Simulation summary

Calculations on a vacant Ge site near the interface between a SiO₂ layer and the underlying Si₀.₇₅Ge₀.₂₅(110) held at the in-plane lattice constant of Si (4.6 Å into the Si0.75Ge0.25 from interface 2, at a site bonded to 4 Si) with r²SCAN (remark: one site in one model; a metastable level in HSE06; the defect moves or rebonds away from this site; a nearby site is lower; a lower state of another sort isn't counted; the same calculation in HSE06 missed its lab check) yield a +1/0 trap level above the Si₀.₇₅Ge₀.₂₅ valence band edge of 0.26 eV.